Calculated properties

We ran r²SCAN on a Rh substitutional on Ce in fluorite ceria and found that its shortest Rh–O bond length, q = -3 is 2.00 Å and its distance of the Rh atom from the lattice site, charge -3 is 1.28 Å. When a Rh substitutional on La in rhombohedral perovskite lanthanum aluminate is calculated with HSE06, the shortest Rh–O bond length, q = +3 is 1.78 Å, the distance of the Rh atom from the lattice site, charge +3 is 0.89 Å, the shortest Rh–O bond length, q = +2 is 1.76 Å, the distance of the Rh atom from the lattice site, charge +2 is 0.87 Å, the shortest Rh–O bond length, q = 0 is 1.91 Å and the distance of the Rh atom from the lattice site, charge 0 is 0.98 Å. We ran HSE06 on a Rh substitutional on Pb in tetragonal lead titanate [P4mm] and found that its shortest Rh–O bond length, q = +1 is 1.95 Å, its distance of the Rh atom from the lattice site, charge +1 is 1.04 Å, its shortest Rh–O bond length, q = 0 is 2.01 Å, its distance of the Rh atom from the lattice site, charge 0 is 1.64 Å, its shortest Rh–O bond length, q = -1 is 2.03 Å and its distance of the Rh atom from the lattice site, charge -1 is 1.54 Å.